Computed values

compound	system	theory	remark	adiabatic electron affinity Eea [eV]
gaseous CuO2	name: copper dioxide	CCSD(T)//ωB97X-D3(BJ)	a ground state's spin is unsure	3.54
gaseous Co(OAc)3	name: tris(acetato)cobalt	ωB97M-V//ωB97X-D3(BJ)	not checked against measurements	3.20